First-principles data

We ran HSE06 on Al15Ti8O36(AsO4) [Pm] and found that its calculated band-gap energy is 2.7 eV.

We ran r2SCAN on lutetium tantalum nitride (Lu5Ta2N5) [I4/mmm] and found that its calculated band-gap energy is 0.0 eV.

We ran HSE06 on In3GaGe10N16 [P1] and found that its calculated band-gap energy is 2.2 eV.

We ran HSE06 on Y11AgNb3ReO28 [P1] and found that its calculated band-gap energy is 1.6 eV.

When ZnGa3ON3 [P1] is calculated with HSE06, the calculated band-gap energy is 2.6 eV.

When zinc aluminum oxide (Zn3Al4O9) [R3m] is calculated with HSE06, the calculated band-gap energy is 4.0 eV.

We ran an optimally tuned hybrid with spin-orbit coupling on CsAlO(TeO3) [Cmc21] and found that its calculated band-gap energy is 6.4 eV.

We ran r2SCAN on Be2GaGeSiN5 [C2221] and found that its calculated band-gap energy is 3.9 eV.